Simulation summary

r2SCAN+rVV10 run on amorphous Ti0.51Nb0.35Ta0.14O2.245 (remark: a learned potential made the glass) finished: optical dielectric constant = 5.08, ε(0) = 26.5
r2SCAN+rVV10 run on amorphous Zr0.58La0.3Si0.12O1.85 (remark: a learned potential made the glass) finished: Cahill-Pohl lower limit to the thermal conductivity at room temperature = 0.95 W/mK, glass-limit thermal conductivity from Cahill's formula for T ≫ ΘD = 1.1 W/mK, longitudinal speed of sound = 5.47 km s⁻¹, transverse sound speed cT = 2.81 km s⁻¹